ωB97X-V run on product-side complex on the gas-phase ligand-exchange pathway from WCl₅ + Zn(C₂H₅)₂ to W(C₂H₅)Cl₄ + Zn(C₂H₅)Cl, spin-1/2 state finished: zinc–chlorine distance for the bond that the reaction forms = 2.37 angstrom, MBO of the Zn–Cl bond that forms in the reaction = 0.48
ωB97X-D3(BJ) run on product-side complex on the gas-phase ligand-exchange pathway from TiCl₄ + Zn(C₂H₅)₂ to Ti(C₂H₅)Cl₃ + Zn(C₂H₅)Cl, S = 0 finished: zinc–chlorine distance for the bond that the reaction forms = 2.30 angstrom, MBO of the Zn–Cl bond that forms in the reaction = 0.54
ωB97X-D3(BJ) run on gaseous ZnCl(dmae)⁺, doublet, rearranged, cation of: chloro(2-dimethylaminoethoxo)zinc finished: Zn–Cl distance = 2.062 angstrom, Zn–O distance = 1.797 angstrom, Zn–N distance = 4.610 angstrom
ωB97X-D3(BJ) run on gaseous ZnCl(acac)⁺, doublet, cation of: (acetylacetonato)chlorozinc finished: Zn–Cl distance = 2.075 angstrom, Zn–O distance (center to ligand) = 2.001 angstrom, smallest angle subtended at zinc by its chlorine and oxygen neighbours = 135 degrees, widest Cl–Zn–O angle = 136 degrees, bond angle ∠(O–Zn–O) = 89 degrees
PBE0-D3(BJ) run on gaseous ZnClBr finished: r(Zn-Cl) between the central atom and the ligand = 2.071 angstrom, r(Zn-Br) between the central atom and the ligand = 2.198 angstrom, intrinsic atomic orbital (IAO) charge of the central Zn atom = 1.30 e, QTAIM atomic charge q(Zn) at the central atom = 1.04 e
ωB97X-D3(BJ) run on ZnCl₂ + N₂H₄ → Zn(NH₂NH)Cl + HCl (gas-phase protonolysis) finished: r(Zn–Cl) of the reacting bond in the first reactant = 2.08 angstrom, Mayer's bond order for the reacting zinc-chlorine bond in the first-listed reactant = 1.10, Hirshfeld charge of Zn in the first reactant = 0.56 e, separation between the H and N atoms of the second reactant's reacting bond = 1.02 angstrom, Mayer's bond order for the reacting hydrogen-nitrogen bond in the second-listed reactant = 0.99
ωB97X-D3(BJ) run on gaseous ZnCl(NEt2), name: chloro(diethylamido)zinc finished: Zn–Cl distance = 2.097 angstrom, Zn–N distance = 1.808 angstrom, angle between the Zn–Cl and Zn–N bonds = 180 degrees
ωB97X-D3(BJ) run on gaseous ZnCl(OPh)⁺, doublet, cation of: chloro(phenoxo)zinc finished: Zn–Cl distance = 2.050 angstrom, Zn–O distance = 1.843 angstrom, angle between the Zn–Cl and Zn–O bonds = 180 degrees
ωB97X-D3(BJ) run on the gas-phase ligand exchange ZnCl2 + Zn(C2H5)2 → Zn(C2H5)Cl + Zn(C2H5)Cl finished: r(Zn–Cl) of the reacting bond in the first reactant = 2.08 angstrom, Mayer's bond order for the reacting zinc-chlorine bond in the first-listed reactant = 1.10, Hirshfeld charge of Zn in the first reactant = 0.56 e, separation between the Zn and C atoms of the second reactant's reacting bond = 1.96 angstrom, Mayer's bond order for the reacting zinc-carbon bond in the second-listed reactant = 0.97, net atomic charge of Zn in the second reactant from Hirshfeld analysis = 0.48 e